Calculated properties

Na3PdAs3 [Pnma, orthorhombic]; DFT-r2SCAN; net magnetization: 0.00 Bohr magnetons per atom
V3Cr3C [Fd-3m, cubic]; DFT-r2SCAN; net magnetization: 0.00 Bohr magnetons per atom
Ba8Bi4O3 [I4/mmm, tetragonal]; r²SCAN+rVV10; particle elongation (Gibbs–Wulff construction): 1; Wulff shape flatness: 1.58; percentage of total facet area from the dominant form in the equilibrium morphology: 42 %; mean surface energy of the equilibrium morphology: 0.481 J/m^2; formation energy of a 5 nm nanoparticle: -1.643 eV/atom; Wulff crystal sphericity: 0.88
ferroelectric LiTaO3 [R3c], (01-12) surface; r²SCAN+rVV10; surface energy σ: 1.27 J/m^2
RbSb2Se4 [P-1, triclinic]; r²SCAN+rVV10; formation energy: -0.59 eV/atom
BeCdSi2As4 (103) surface [I-4, tetragonal]; DFT-r2SCAN (remark: may be polar); surface energy σ: 0.81 J/m^2
TaOs3 (211) surface [Pm-3m, cubic]; DFT-r2SCAN; surface energy σ: 3.27 J/m^2
Y3Ni6Zn5 [Immm, orthorhombic]; r²SCANh; atomic volume: 15.5 Å3/atom
Sb2Te3 [R-3m, rhombohedral]; the study of doping limits (r²SCAN+rVV10, against HSE06's band edges); E_CBM − E_pin for n-type doping: 0.21 eV; Fermi-level limit for hole doping, measured upward from the top of the valence band: -0.54 eV
Hf5ZnSb3 (10-10) surface [P6_3/mcm, hexagonal]; the study of adsorption in BEEF-vdW (on RPBE's structures); σ_BEEF-vdW(ΔE_ads(O)): 0.33 eV
TiV3Ga2C2 [P3m1, trigonal]; DFT-r2SCAN; volumetric mass density: 6.21 g cm⁻³; cohesive energy per atom: 5.60 eV/atom; density of states at the Fermi energy: 0.435 per eV per atom
RbCuTe2 (112) surface [P4/nmm, tetragonal]; r²SCAN+rVV10; surface energy σ: 0.37 J/m^2
Lu5Ge3 [P6_3/mcm, hexagonal], face: (0 0 1); DFT-r2SCAN; surface energy of the most stable (001) termination: 1.17 J/m^2
Ca2In2O5 [Pnma, orthorhombic]; DFT-HSE06; smallest HSE06 direct gap between the first and second conduction bands near the band edge (up to 5 eV): 0.72 eV
TaNbW2S8 [Pmm2]; r²SCAN+D4; volumetric mass density: 6.54 g cm⁻³; energy relative to competing phases: 18 meV/atom; density of states at the Fermi energy: 0.36 per eV per atom
TaTeS [P2/m]; vdW-DF3-opt2; atomic volume: 22.8 Å3/atom
YPt2Ge [Pnma, orthorhombic]; r²SCAN+rVV10; net magnetization: 0.00 Bohr magnetons per atom
Zr2ZnAl3 (0001) surface [R-3m, rhombohedral]; DFT-r2SCAN; surface energy σ: 1.86 J/m^2
CuBe2GaS4 [I-42m, tetragonal]; DFT-HSE06; theoretical band-gap energy: 3.40 eV
Ga35BN36 [P3m1, trigonal]; r²SCANh; net magnetization: 0.00 Bohr magnetons per atom
Ni3Ge2 [R-3m, rhombohedral]; DFT-r2SCAN; mean formation energy of a set of vacancies: 1.15 eV
anti-Ruddlesden-Popper Sr4Sb2O [I4/mmm]; r²SCAN+rVV10; volumetric mass density: 4.78 g cm⁻³; energy relative to competing phases: -77 meV/atom; cohesive energy per atom: 4.15 eV/atom
Ca3V2O8 [P-1], no spin; DFT-r2SCAN; volumetric mass density: 3.54 g cm⁻³; cohesive energy per atom: 6.04 eV/atom; vs measured: Ca3V2O8 (II, trigonal, R3c): density 3.177 g/cm³ (X-ray)
Nb36N37 [P-6m2, hexagonal], no spin; DFT-r2SCAN; volumetric mass density: 8.24 g cm⁻³; cohesive energy per atom: 6.83 eV/atom; density of states at the Fermi energy: 0.20 per eV per atom